Calculated properties

Formula; Symmetry; Case; Functional; Remark; Result
C₄H₄I₂ZnN₂; C2/c, No. 15; -; r²SCAN+D3(BJ); -; E_f -0.18 eV atom⁻¹
LaCuNiGe2; I-4m2; -; PBEsol+SOC; -; density of states within about 0.2 eV of the Fermi energy 0.450 states/eV per atom
NS₃F; Pc, No. 7; -; rev-vdW-DF2; -; E_f -0.19 eV atom⁻¹
Al; P6/mmm, No. 191; -; DFT-LDA; doubtful; Fermi-surface average of vF 13.82 10⁵ m/s
SrLa₂Al₂Ge₄; P1, No. 1; Cm order; r2SCAN meta-GGA; -; computed Eg 0.00 eV
AlB₄P₅; Imm2, No. 44; -; HSE06 hybrid DFT; -; computed Eg 1.16 eV
ZrSeTe; I212121; -0.5% uniaxial strain along [010]; DFT (PBEsol); -; "median optical excitation energy 3.202 eV; strain energy per atom 0.052 meV per atom; uniaxial stress (tension positive) -0.088 GPa"
SnZnSe₂; -; ultrathin sheet; DFT-LDA; -; computed Eg 1.31 eV
ZrTiIr₄Cu₂; P4/mmm, No. 123; at 6 GPa; SevenNet-l3i5 (machine-learned potential); doubtful: it relaxed to a cell whose proportions differ from the given one's by over 8%; V/N 14.5 Å³ per atom
Ag7Pb; Fm-3m; -; vdW-DF-C09; -; bulk elastic modulus 99 GPa
Pt3Ni4; C2/m; -; r2SCAN meta-GGA; -; magnetization M 0.63 Bohr magnetons per atom
HfTiPd4; P42/mmc; -; PET-OMat-S (machine-learned potential); -; bulk elastic modulus 158 GPa